First-principles data

ωB97M-V/SMD//B3LYP-D4 run on OH⁻-induced splitting of the Si–Si linkage in Si(OH)3-SiH3 (a molecular model of silicon) in water with N(CH3)4⁺ present, 3 further explicit waters, etchant at 1 mol/L, its parts already together, associative path (remark: this method missed its lab check; the change with temperature is unreliable) finished: overall free-energy barrier ΔG‡ (80 °C, largest climb from the reactants or any earlier minimum) = 51.3 kJ mol⁻¹, lg(k/s⁻¹) per bond from Eyring theory at 80 °C and c(preassociated etchant) = 1 mol/L = 5.3
ωB97M-V/SMD//B3LYP-D4 run on aqueous cleavage of the Si-Si bond of Si(NH2)3-SiH3 (a cluster model of silicon-rich nitride) by HF, 3 further explicit waters, etchant at 1 mol/L, associative path (remark: this method missed its lab check; the change with temperature is unreliable; probably overstates the barrier, as another protonated group would leave first) finished: Gibbs free energy barrier at 80 °C (largest rise from the reactants or any preceding minimum, including off-path minima) = 61.7 kJ mol⁻¹, log10 of the reaction rate per bond in 1/s from the Eyring equation at 80 °C with 1 M etchant = 3.7
ωB97M-V/SMD//B3LYP-D4 run on aqueous reaction Si(OH)3-NH2 + NH2O⁻ (Si–N scission, SiN_x cluster model), 3 further explicit waters, etchant at 1 mol/L, associative path (remark: this method missed its lab check; the change with temperature is unreliable; ωB97M-V's Si-N barriers are far below those from measured etch rates) finished: overall free-energy barrier ΔG‡ (80 °C, largest climb from the reactants or any earlier minimum) = 46.6 kJ mol⁻¹, log10 of the reaction rate per bond in 1/s from the Eyring equation at 80 °C with 1 M etchant = 6.0
ωB97M-V/SMD//B3LYP-D4 run on OH⁻ attack on cluster-modeled low-k organosilicate (Si(OSiH3)(OH)2-CH3) in water with Si-C bond rupture, 3 further explicit waters, etchant at 1 mol/L, associative path (remark: this method missed its lab check; the change with temperature is unreliable; B3LYP-D4 and ωB97M-V disagree, so the saddle may be misplaced) finished: overall free-energy barrier ΔG‡ (80 °C, largest climb from the reactants or any earlier minimum) = 129.8 kJ mol⁻¹, log10 of the reaction rate per bond in 1/s from the Eyring equation at 80 °C with 1 M etchant = -6.3